Simulation summary

LaZrCo (P4/nmm) | r2SCAN meta-GGA | L*: 78 | color coordinate a*: 4 | b*: -4 | C*ab: 6
Y3Mg2AgAu3 (Amm2) | r2SCAN meta-GGA | L*: 83 | color coordinate a*: -3 | b*: 4 | C*ab: 5
VRuIrPt (Pmmm) | r2SCAN meta-GGA | L*: 87 | color coordinate a*: -1 | b*: -1 | C*ab: 2
Pd₅PtAs (P4/mmm) | r2SCAN meta-GGA | L*: 81 | color coordinate a*: 2 | b*: 3 | C*ab: 3
cubic double perovskite Sr₂YIrO₆ | r2SCAN meta-GGA | L*: 47 | color coordinate a*: -3 | b*: -11 | C*ab: 12
SrMg₇Zn₅ (Imm2) | r2SCAN meta-GGA | L*: 91 | color coordinate a*: 0.00 | b*: 1 | C*ab: 1
TiTa₃Nb₄ (P4/mmm) | r2SCAN meta-GGA | L*: 74 | color coordinate a*: 5 | b*: -2 | C*ab: 5
ordered NiIn₀.₅Ga₀.₅ (P6₃/mmc) | r2SCAN meta-GGA | L*: 75 | color coordinate a*: -5 | b*: 6 | C*ab: 8
Ti₂Pt₂In (P4₂/mnm) | r2SCAN meta-GGA | L*: 80 | color coordinate a*: 2 | b*: 2 | C*ab: 3
Pd₃Au₇ (C2/m) | r2SCAN meta-GGA | L*: 80 | color coordinate a*: 2 | b*: 3 | C*ab: 4
La₃Bi₂Se (P3̄m1) | r2SCAN+rVV10 | L*: 66 | color coordinate a*: 0.00 | b*: 0.00 | C*ab: 0.00
ZrBi (Cmcm) | r2SCAN meta-GGA | L*: 76 | color coordinate a*: 1 | b*: 4 | C*ab: 4